NbO5Ta [P1, no. 1], P1 order with 33% unlike pairs by SevenNet-l3i5 (machine-learned potential) → formation enthalpy -2.7 eV/atom
AuPdCo2Ge4 [Pm] by RPBE (remark: doubtful: it includes the strain energy of another functional's geometry) → formation enthalpy 0.0 eV/atom
Al3AsB2P4 [R3m, no. 160] by r2SCAN → formation enthalpy -0.3 eV/atom
AsGe2SbTe5 [P3m1, no. 156] by rev-vdW-DF2 → formation enthalpy -0.1 eV/atom
Be3MgS2Te2 [R3m, no. 160] by r2SCAN → formation enthalpy -0.9 eV/atom
AlPt3SnZn3 [Amm2, no. 38] by PBEsol (remark: doubtful: it includes the strain energy of another functional's geometry) → formation enthalpy -0.4 eV/atom
AsAu2O8P [C2, no. 5] by r2SCAN (remark: doubtful: it includes the strain energy of another functional's geometry) → formation enthalpy -1.1 eV/atom
HfO8TiV2 [Imm2, no. 44] by PW91 (remark: doubtful: it includes the strain energy of another functional's geometry) → formation enthalpy -2.8 eV/atom
Cu3Ni3Sn2 [R-3m, no. 166] by PBE → formation enthalpy -0.1 eV/atom
Hg5Se2Te3 [I-4m2, no. 119] by PET-OMAD-S (machine-learned potential) → formation enthalpy -0.2 eV/atom
Ir2NiPdSi4 [Pm, no. 6] by PBE → formation enthalpy -0.6 eV/atom
AlAsBN [R3m, no. 160] by PET-OMat-S (machine-learned potential) → formation enthalpy -0.6 eV/atom
AlAsGa3P3 [R3m, no. 160] by PBEsol → formation enthalpy -0.4 eV/atom
HfS3Se3Zr2 [P3m1, no. 156] by r2SCAN+D3(BJ) → formation enthalpy -1.7 eV/atom
MnRuPtNi9 [P4mm] by PBE (remark: doubtful: it includes the strain energy of another functional's geometry) → formation enthalpy 0.0 eV/atom
Ce2RuInO6 [P4/mmm] by LDA (remark: doubtful: it includes the strain energy of another functional's geometry) → formation enthalpy -2.3 eV/atom
PbCd4Se5 [C2/m] by SevenNet-l3i5 (machine-learned potential) → formation enthalpy -0.5 eV/atom
Fe4ScTa [P6_3mc, no. 186] by PET-OMat-S (machine-learned potential) → formation enthalpy -0.2 eV/atom
FeMn12Tm [Fm-3c, no. 226] by PBE → formation enthalpy 0.1 eV/atom
HfMo2N2W [P4mm, no. 99] by PBEsol → formation enthalpy -0.8 eV/atom
CaCuO2 [P4/mmm] by MACE-MPA-0 (machine-learned potential) → formation enthalpy -1.9 eV/atom
LuMn4Tb [F-43m, no. 216] by SevenNet-0 (machine-learned potential) → formation enthalpy 0.1 eV/atom
CdHgSTe [R3m, no. 160] by LDA → formation enthalpy -0.3 eV/atom
Nb2O8TaV [P2/m, no. 10] by LDA (remark: doubtful: it includes the strain energy of another functional's geometry) → formation enthalpy -2.9 eV/atom
Al2AsGaSb2 [P3m1, no. 156] by MACE-MPA-0 (machine-learned potential) → formation enthalpy -0.2 eV/atom
CrNaTe2 [R-3m, no. 166] by revPBE (remark: doubtful: it includes the strain energy of another functional's geometry) → formation enthalpy -0.5 eV/atom
AgHf2 [I4/mmm, no. 139] by SevenNet-l3i5 (machine-learned potential) → formation enthalpy -0.1 eV/atom
Na6TiCr2F18 [P321] by PBE+U → formation enthalpy -3.1 eV/atom
Cd2O8SSe [Amm2, no. 38] by PBEsol → formation enthalpy -1.2 eV/atom
S5Se3Sn4 [Cm, no. 8], Cm order with 50% unlike pairs by r2SCAN+D3(BJ) (remark: doubtful: it includes the strain energy of another functional's geometry) → formation enthalpy -0.5 eV/atom
CdHgZn2S4 [P3m1], P3m1 order with 10% unlike pairs by r2SCAN → formation enthalpy -0.7 eV/atom
PtSi2Ti [Pmma, no. 51] by r2SCAN+rVV10 (remark: doubtful: it includes the strain energy of another functional's geometry) → formation enthalpy -0.6 eV/atom